First-principles data

* CsRbKAuPb3Sn in Pc, #7, temperature: 300: Boltzmann equation in the hybrid HSE06 HSE06-BTE ⟨κ_l⟩ at room temperature 0.28 W/m-K, LTC in the most thermally resistive direction at room temperature from the phonon Boltzmann equation at the HSE06 level 0.18 W/m-K, max-to-min anisotropy ratio of the phonon thermal conductivity at room temperature from HSE06 BTE calculations 2.62, mean relative phonon linewidth at room temperature (BTE, HSE06) 7.10 %, off-diagonal fraction κ_OD/κ_L at room temperature from phonon Boltzmann transport at the HSE06 level 24.00 %